- magnesite (magnesium carbonate), neutral C self-interstitial (Cᵢ), 30-atom cell, chemical potentials of the pure elements: PBEsol energy of formation 5.72 eV